DFT results

[r2SCAN+rVV10] a free-standing (110) film of 6 cation layers cut from tetragonal (P42/nmc) ZrO2, indexed on a 3.6 × 3.6 × 5.2 Å cell, with 1 HF taken up on each face per 26 Å² cell (remark: not checked against measurements; the bare film is only metastable; it may have no barrier to the lower form; only metastable): adsorption energy per HF relative to the bare film (negative if favorable) = -2.436 eV
[r2SCAN+rVV10] Pca2_1 HfO2 (100) slab in vacuum (6 cation layers), polar axis along c, 1 HCl adsorbed on each surface per 25 Å² cell (remark: not checked against measurements; the bare film is only metastable): adsorption energy per HCl relative to the bare film (negative if favorable) = -1.774 eV
[PBEsol on r2SCAN+rVV10 geometries] vacuum-separated Hf0.5Zr0.5O2 (001) slab containing 6 cation planes and constructed from the tetragonal structure (space group P42/nmc), indices based on a 3.6 × 3.6 × 5.2 Å unit cell, layered Hf/Zr ordering, 1 adsorbed HCl per face, 26 Å² surface cell (remark: not checked against measurements; the film left that phase as it relaxed, and what it became depends on the search; the bare film is only metastable): adsorption energy per HCl relative to the bare film (negative if favorable) = -1.894 eV